Within DFT (r2SCAN), NiIrSn4 (P4/mmm) is found to have a wavelength at the reflectance minimum of 620 nm and a reflectance at the dip of 52 %.
Y2RuIn (P4/mmm) was studied in DFT (r2SCAN), where its color coordinate L* equals 76, its CIE a* equals 0.00, its CIE b* equals 1 and its CIELAB chroma C* equals 1.
Within DFT (r2SCAN), orthorhombic SrRhIn2Al2 (Pmma, orthorhombic) is found to have an unscreened Drude plasma frequency ħω_p of 3.65 eV, a smallest principal value of unscreened ħω_p of 3.01 eV, a lowest volume plasmon energy E_p of 13.10 eV, a solar absorptance α_s (opaque) of 45 %, a daylight transmittance of a 10 nm film of 14 % and a width of the hyperbolic region of 0.00 eV.
monoclinic TlPu(AsO4)2 (C2/m, monoclinic) was studied in r2SCAN shifted to the HSE06 gap, where its static refractive index n(0) equals 1.98, its optical dielectric constant equals 3.93, its RI at 589 nm equals 2.16, its optical anisotropy Δn in the long-wavelength limit equals 0.096, its birefringence at a wavelength of 589 nm equals 0.269 and its direct optical absorption onset E_onset at 1 μm⁻¹ equals 2.04 eV.
monoclinic K3Cr2VTe6 (C2/m, monoclinic) was studied in r2SCAN+rVV10, where its Bader partial charge averaged over K sites equals 0.77 e, its Bader partial charge averaged over Cr sites equals 1.05 e, its Bader partial charge averaged over V sites equals 1.22 e and its Bader partial charge averaged over Te sites equals -0.94 e.
Within r2SCAN+rVV10, monoclinic PbCeAg2Cl8 (P2/m, monoclinic) is found to have a mean atoms-in-molecules (AIM) basin volume for Ag of 19.4 Å3, a mean atoms-in-molecules (AIM) basin volume for Pb of 24.1 Å3, a mean atoms-in-molecules (AIM) basin volume for Ce of 18.0 Å3 and a mean atoms-in-molecules (AIM) basin volume for Cl of 30.6 Å3.
tetragonal K2CaCeF8 (I-4m2, tetragonal) was studied in DFT (r2SCAN), where its computed E_g (direct) equals 2.97 eV.
Within DFT (r2SCAN), monoclinic NiSbTe (P2_1/c, monoclinic) is found to have a shortest Ni–Sb bond length of 2.57 Å and a shortest Ni–Te bond length of 2.59 Å.
Within DFT (r2SCAN), tetragonal Ta2NiB2 (P4/mbm, tetragonal) is found to have an Im ε_inter at ħω = 3 eV of 16 and an Im ε_inter at ħω = 5 eV of 12.
triclinic CsTcH2Br8 (P-1, triclinic) was studied in r2SCAN+rVV10, where its ΔE_f equals -0.66 eV atom⁻¹.
tetragonal Ti4CrSb2 (I4/mcm, tetragonal) was studied in DFT (r2SCAN), where its Cr–Cr nearest-neighbor distance equals 2.51 Å, its shortest Ti–Cr bond length equals 2.54 Å and its shortest Ti–Sb bond length equals 2.83 Å.
orthorhombic ScMg2Zn (Cmcm, orthorhombic) was studied in DFT (r2SCAN), where its Im ε_inter at ħω = 0.5 eV equals 75, its Im ε_inter at ħω = 0.75 eV equals 39, its Im ε_inter at ħω = 1 eV equals 28, its Im ε_inter at ħω = 1.25 eV equals 24, its Im ε_inter at ħω = 1.5 eV equals 23 and its Im ε_inter at ħω = 2 eV equals 18.
Within DFT (r2SCAN), TiPt4Zn2Ga (P4/mmm) is found to have a ΔE_f of -0.73 eV atom⁻¹.
orthorhombic K2P3 (Fddd, orthorhombic) was studied in r2SCAN+rVV10, where its P–P nearest-neighbor distance equals 2.16 Å and its shortest K–P bond length equals 3.30 Å.
monoclinic C34H28CaN2O8P2 (C2, monoclinic) was studied in r2SCAN+rVV10, where its bulk-to-shear modulus ratio equals 2.48, its longitudinal speed of sound equals 3.93 km s⁻¹, its shear wave velocity equals 2.01 km s⁻¹, its average speed of sound equals 2.25 km s⁻¹, its Debye temperature equals 311 K and its minimum phonon thermal conductivity equals 0.95 W m-1 K-1.
Within r2SCAN+U, orthorhombic Ca2CoO4 (Immm, orthorhombic) is found to have an abs(C_Q) for Co of 120 MHz and a highest nuclear quadrupole resonance frequency of cobalt of 24.5 MHz.
monoclinic Ba3Au3Zn8 (C2/m, monoclinic) was studied in DFT (r2SCAN), where its Im ε_inter at ħω = 3 eV equals 8.1 and its Im ε_inter at ħω = 5 eV equals 4.4.
Cu2CoSiS4 (I-42m) was studied in DFT (r2SCAN), where its elastic stiffness constant C11 equals 121 GPa, its elastic stiffness constant C12 equals 76.0 GPa, its elastic stiffness constant C13 equals 70.3 GPa, its elastic stiffness constant C33 equals 121 GPa, its elastic stiffness constant C44 equals 50.1 GPa and its elastic stiffness constant C66 equals 56.0 GPa.
Within r2SCAN+U, tetragonal Sr2NiO3Cl (P4/nmm, tetragonal) is found to have a volume of 15.4 Å³/atom.
Within DFT (r2SCAN), tetragonal La2TiIr3Si4 (P-4m2, tetragonal) is found to have a Bader partial charge averaged over La sites of 1.58 e, a Bader partial charge averaged over Ti sites of 1.30 e, a Bader partial charge averaged over Ir sites of -1.89 e and a Bader partial charge averaged over Si sites of 0.31 e.
Within DFT (r2SCAN), LuNi2 Laves phase (Fd-3m, cubic) is found to have a K_0 of 144 GPa.
monoclinic ZnFe2F6 (P2_1/c, monoclinic) was studied in r2SCAN+U, where its crystal density equals 4.23 g/cc.
Within r2SCAN shifted to the HSE06 gap, monoclinic K2Li2PdO4 (C2/m, monoclinic) is found to have a direct optical absorption onset E_onset at 1 μm⁻¹ of 2.88 eV, a computed absorption onset relative to the band gap of 0.27 eV, a direct optical absorption onset E_onset at 10 μm⁻¹ of 3.64 eV, an optical absorption coefficient for vertical transitions at a wavelength of 589 nm of 0.00 per μm and an ideal solar conversion efficiency of a 0.5 micron thick PV cell without phonon-assisted absorption of 5.1 %.
Within DFT (r2SCAN), Ti2NiRh5 (Pbam) is found to have a mean atoms-in-molecules (AIM) basin volume for Ti of 8.8 Å3, a mean atoms-in-molecules (AIM) basin volume for Ni of 11.8 Å3 and a mean atoms-in-molecules (AIM) basin volume for Rh of 15.8 Å3.